DFT results

At the rSCAN level, Ge3Sn3N8 (No. 166) (biaxially strained by +2% in the (11-20) plane) shows a calculated electronic band gap of 0.66 eV.